Calculated properties

formula	space group	case	theory	result
Al4NP2Sb	Amm2	Pm order with 62% unlike pairs	GGA-PBEsol	density of states within about 0.4 eV of the Fermi level 0.180 states/eV per atom; energy relative to the Pm order with 46% unlike pairs 29.17 meV/atom
Hg6S4SeTe	P3m1	-1% uniaxial deformation along [11-20]	GGA-PBEsol	volume 27 Å³/atom
La2Zr2O7	Fd-3m	+2% biaxial strain in the (001) plane	LDA	hole mass (harmonic mean over directions) 0.796 m_e
CdZn2SeTe2	P3m1	-	PET-OMAD-S (machine-learned potential)	bulk modulus 48 GPa
Zr3Sr2O8	C2/m	-	MACE-MPA-0 (machine-learned potential)	volume 16 Å³/atom
Ir2Rh4Al3Ge3	Pmmm	-	r²SCAN+SOC	density of states within about 0.4 eV of the Fermi level 0.334 states/eV per atom
Sr2SH2	P-3m1	-	SG4	volume 20 Å³/atom
PdTcO4	P21/c	biaxially strained by +3% in the (001) plane, cell otherwise fixed	MACE-MPA-0 (machine-learned potential)	energy relative to the unstrained cell 19.91 meV/atom; mean in-plane stress, positive in tension 8.499 GPa
ZrSrSeO6	P312	-	GGA-PBEsol	mean electron mass 0.57 m_e
AlIn3P2As2	Cmm2	-	HSE	energy of formation -0.4 eV/atom
NiCuCo4W2	P4/nmm	-	r²SCAN	density 13.03 g/cm³; mean distance to the nearest neighbour 2.513 Å; lattice constant a 3.665 Å; lattice constant c 13.77 Å; mean distance from the Co site to its 12 nearest neighbours 2.540 Å
Ni7Pt5	C222	-	MEAM (force field)	bulk modulus 226 GPa